Crystal & Space group & Functional & Result \\
\hline
ScTi$_3$O$_4$ & Cmmm & MACE-MPA-0 (machine-learned potential) & E$_{form}$ -2.6 eV atom⁻¹ \\
TaSnSe4 & P-3m1 & PBE+D3(BJ) & cell volume per atom 23 Å^3/atom \\